Calculated properties

Task: estimate the r2SCAN result for the (100) surface of TaRuSb in F-43m (ending in half a plane of Ru over TaSb, from the bulk band edges).
Answer: electron affinity χ 3.5 eV

Task: estimate the r2SCAN+rVV10 result for neutral V_Cd in ordered Mg0.25Cd0.75Te in #121 (cadmium-rich environment, lattice site 4d at (x, y, z) = (0, 0.5, 0.25)).
Answer: formation enthalpy 3.1 eV

Task: estimate the HSE06 result for N on Ga's site in GaAl3N4 in P-43m.
Answer: double acceptor level (−/2−) above E_v 4.35 eV and double acceptor level (−/2−) below E_c 0.28 eV

Task: estimate the r2SCAN with HSE06 band edges result for N_O in CaMg(AsO4)F in #15 (frac. coords [0.11, 0.22, 0.62], Wyckoff symbol 8f).
Answer: ZPL (e⁻ capture at q = 0) 3.39 eV, relaxation energy for electron capture in charge state 0 1.58 eV, average vibrational quantum for electron capture by a centre of charge 0 55 meV, lower bound on the Huang–Rhys factor S for electron capture in charge state 0 28.7, classical CC-diagram barrier to nonradiative electron trapping by a defect of charge 0 0.52 eV and emission maximum assuming radiative electron capture by a center of charge 0 1.81 eV